A neutral missing aluminum atom (site 2 of 6) in Al6N5P [Cm, no. 8] (calculated in a cell of 36 atoms) was studied in DFT (r2SCAN), where its net spin moment of the cell equals 1 μB.
A neutral missing silicon atom (site 1 of 2) in GeSi2N4 [Cc, no. 9] (calculated in a cell of 28 atoms) was studied in DFT (PBE), where its net spin moment of the cell equals 4 μB and its largest spin moment on one atom equals 0.467 μB.
Tin at the bismuth position in a sheet of MnBi2Te4 (x_Sn = 12.5%) was studied in DFT (PBEsol), where its net spin moment of the cell equals 19 μB and its largest spin moment on one atom equals 4.013 μB.
Arsenic at the selenium position (site 1 of 2) in InGa3Te2Se2 [P3m1, no. 156] (x_As = 12.5%) was studied in DFT (LDA) (remark: doubtful), where its net spin moment of the cell equals 0.172 μB and its largest spin moment on one atom equals 0.010 μB.